DFT results

formula  space group  method  result
Ga₈SbAs₇  F4̄3m, cubic  DFT (r2SCAN)  mean atomic volume 23.5 Å3/atom
Be₇C₂N₂  Pmma, orthorhombic  DFT (r2SCAN)  density 2.58 g/cm^3; ΔE vs. competing phases 58 meV atom⁻¹; E_coh 5.33 eV per atom
Ru₂Si(001)  Pnma, orthorhombic  DFT (r2SCAN)  surface energy per unit area 2.47 J/m²
Sr5Cd12SnAs12  P-31m  r2SCAN+rVV10  Eb (hydrogenic donor) 2.6 meV; donor Bohr radius 56.4 Å; ε_static (point-charge screening) 43.6
SrNaP  P6̄2m, hexagonal  DFT (r2SCAN)  formation energy -0.99 eV per atom
Ni₇Ge₃(010)  Cmmm, orthorhombic  RPBE  RPBE E_ads(H₂O, molecular) -0.17 eV
CsTa2Se4  Pmm2  DFT (r2SCAN)  formation energy -1.15 eV per atom
Na2Pd5AlI2Cl2  I4/mmm  r2SCAN+rVV10  density 5.87 g/cm^3; ΔE vs. competing phases 50 meV atom⁻¹; E_coh 3.76 eV per atom; D(EF) 0.23 per eV per atom